## MgCdS2 in R3m, -1% (0001) biaxial strain
RPBE results
remark: without LO-TO splitting
top optical phonon: 321 cm-1